Computed values

Formula, Symmetry, Theory, Result, experiment
In6AlSb7, R3, LDA, lowest zone-centre optic mode frequency (negative when imaginary) 46.21 cm-1, -
InCd2NaS4, Cm, MACE-MPA-0 (machine-learned potential), lowest zone-centre optic mode frequency (negative when imaginary) 33.19 cm-1, -
CuInBaS3, Cmcm, PET-OMAD-S (machine-learned potential), lowest zone-centre optic mode frequency (negative when imaginary) 48.75 cm-1, -
Ga3Cd3Si2SbO14, P321, SevenNet-0 (machine-learned potential), lowest zone-centre optic mode frequency (negative when imaginary) -36.03 cm-1, -
Al7NP6, I-4m2, PET-MAD-S 1.6+D3(BJ) (machine-learned potential), lowest zone-centre optic mode frequency (negative when imaginary) 86.05 cm-1, -
NiCuF6, R-3, MACE-MPA-0 (machine-learned potential), lowest zone-centre optic mode frequency (negative when imaginary) 109.9 cm-1, -
FeCo3Ni, P21/m, EAM (force field), lowest zone-centre optic mode frequency (negative when imaginary) 150.8 cm-1, -
β-cristobalite SiO2, Fd-3m, PBEsol, lowest zone-centre optic mode frequency (negative when imaginary) -85.85 cm-1; mean electronic dielectric constant ε_∞ 2.082; static refractive index n(0) averaged over directions 1.443; optical birefringence (extraordinary minus ordinary) 0.000, "refractive index 1.466 (β-cristobalite, at 589 nm); SiO2 (amorphous): electronic permittivity 2.13 (293 K, square of refractive index); SiO2 (phase not stated): size of the birefringence 0.009"